Vanadium at the Nb position (site 3 of 6) in HfNb6MoN8 (space group Pmm2, orthorhombic) (1 out of 12) was studied in HSE06, where its substitution energy E_sub equals 0.44 eV.

Within HSE06, Cu(Ni) in Ti4Ni2O (space group Fd-3m, cubic) (1 out of 8) (remark: doubtful: it includes the strain energy of another functional's geometry) is found to have a substitution energy E_sub of 0.61 eV.

Within optPBE-vdW, Cd(Pd) in Y3PdAg2 (space group P-3m1, trigonal) (1 out of 6) (remark: doubtful: it includes the strain energy of another functional's geometry) is found to have a substitution energy E_sub of 1.00 eV.

Ag(Cu) in AuCu2Zn (space group Pmmm, orthorhombic) (1 out of 16) was studied in MACE-MPA-0 (machine-learned potential), where its substitution energy E_sub equals 0.27 eV.

Within HSE06, Bi(Co) in cubic Laves phase NbCo2 (1 out of 16) is found to have a substitution energy E_sub of 0.33 eV.

Sb substituting for Ta in 1T-TaS2 (space group P-3m1) (1 in 9) was studied in rVV10, where its substitution energy E_sub equals 2.77 eV.

Sc substituting for Co in C15 TiCo2 (space group Fd-3m) (1 in 16) was studied in HSE06, where its substitution energy E_sub equals 0.25 eV.

Within PET-OMat-S (machine-learned potential), Ge(Al) in YIrAl4Si2 (space group P4/mmm, tetragonal) (1 out of 16) is found to have a substitution energy E_sub of 0.83 eV.

Within HSE06, In(Ge) in ordered ZnGe0.5Si0.5N2 (space group I-4, tetragonal) (1 out of 4) (remark: doubtful: it includes the strain energy of another functional's geometry) is found to have a substitution energy E_sub of 3.62 eV.

Within PBEsol, I(Te) (site 1 of 2) in Y6ZnTe3S2 (space group C2/m, monoclinic) (1 out of 9) is found to have a substitution energy E_sub of 0.68 eV.

Sc(Ti) in Ti3Sn (space group Pm-3m, cubic) (1 out of 24) was studied in r2SCAN, where its substitution energy E_sub equals 0.01 eV.

Sn(N) in Ag3NO3Se (space group R3c, rhombohedral) (1 out of 4) was studied in HSE06 (remark: doubtful: it includes the strain energy of another functional's geometry), where its substitution energy E_sub equals 0.04 eV.

Hg substituting for In (9-fold site) in Y3PtIn5 (space group P31m) (1 in 15) was studied in PBEsol, where its substitution energy E_sub equals -0.19 eV.

Within r2SCAN, Al(B) in LaBS3 (space group C2/m, monoclinic) (1 out of 8) is found to have a substitution energy E_sub of -1.48 eV.

Within r²SCAN+SOC, Ir(W) in tungsten monoboride (space group C2/c, monoclinic) (1 out of 14) is found to have a substitution energy E_sub of 1.47 eV.

Li(Cu) in CaLaCuTe3 (space group Cmcm, orthorhombic) (1 out of 6) was studied in MACE-MPA-0 (machine-learned potential), where its substitution energy E_sub equals -1.28 eV.